Simulation summary

At the DFT (r2SCAN) level, interstitial B (B$_\text{i}$) in boron nitride [F-43m] (q = +1, D2d) shows an interatomic distance d_B–N from the defect B, averaged over 2 adjacent N atoms of 1.424 Å and a total magnetic moment (spin contribution) of 0 μ_B. According to RPBE at r2SCAN's lattice, the B–vacancy complex (BAl–VN) in wurtzite aluminum nitride (charge state -1, C1 symmetry) has an interatomic distance d_B–N from the defect B, averaged over 2 adjacent N atoms of 1.542 Å.